DFT results

Within PBEsol+DMFT, Ta_Hf in MnHf (space group Fd-3m) (site fraction 1/12) (remark: doubtful: the result may owe much to the strain of another method's geometry) is found to have a largest lasting moment of a d shell in the paramagnet of 1.603 μB and a largest instantaneous moment of a d shell of 2.596 μB.
Within PBEsol+DMFT, neutral V_Ir (site 2 of 2) in Al2CuIr2CrZr2 (space group P-4m2) (32-site supercell) is found to have a largest lasting moment of a d shell in the paramagnet of 3.415 μB and a largest instantaneous moment of a d shell of 3.670 μB.